Calculated properties

r2SCAN meta-GGA run on tetragonal Ga3Pt4Ca2Ge in P-4m2, tetragonal finished: DOS at the Fermi level = 0.45 per eV per atom